A neutral F-site vacancy (VF) (site 2 of 3) in orthorhombic BaSn2F5I [Pmma, #51] (36-atom cell) was studied in HSE06, where its calculated max. energy gap near EF equals 1.524 eV, its calculated electronic gap between occupied and empty levels equals 1.082 eV, its net μ_spin per cell equals 1 μB and its maximum spin magnetic moment on a single atom equals 0.054 μB.

Within r2SCAN, a Se-on-S substitution (SeS) in trigonal Pb2SnSTe2 [P-3m1, #164] (1 in 4) is found to have a calculated max. energy gap near EF of 0.501 eV and a calculated electronic gap between occupied and empty levels of 0.501 eV.

Within HSE06+D3(BJ), the neutral I self-interstitial (I(i)) in orthorhombic Au2BrI [Cmme, #67] (32-atom cell) is found to have a calculated max. energy gap near EF of 2.107 eV and a calculated electronic gap between occupied and empty levels of 0.000 eV.

rhombohedral SrIn2SnO6 [R3, #146] was studied in MGGAC, where its calculated max. energy gap near EF equals 2.420 eV and its calculated electronic gap between occupied and empty levels equals 2.420 eV.

Within r2SCAN0, a neutral Hg antisite on the Te site (HgTe) (next to 3 Cd and 1 Hg) in rhombohedral CdHg2ZnTe4 [R3m, #160] (32-atom cell) is found to have a calculated max. energy gap near EF of 1.497 eV and a calculated electronic gap between occupied and empty levels of 1.497 eV.

Within HSE06, a Li-on-Ag substitution (LiAg) in tetragonal AgGaTe2 (silver gallium telluride) [I-42d, #122] (1 in 8) is found to have a calculated max. energy gap near EF of 1.338 eV and a calculated electronic gap between occupied and empty levels of 1.338 eV. As measured, undoped AgGaTe2 (chalcopyrite, I-42d) has a band gap of 1.32 eV (300 K).

Within GW (G₀W₀@r2SCAN), a neutral Ge-site vacancy (VGe) (site 2 of 2) in tetragonal ZrGe5N8 [I-4, #82] (28-atom cell) (remark: doubtful: the cell, or its vacuum, may be too small for this result) is found to have a calculated max. energy gap near EF of 1.571 eV and a calculated electronic gap between occupied and empty levels of 1.571 eV.

rhombohedral Y6IrO12 [R-3, #148] was studied in PBEsol, where its calculated max. energy gap near EF equals 2.654 eV and its calculated electronic gap between occupied and empty levels equals 0.452 eV.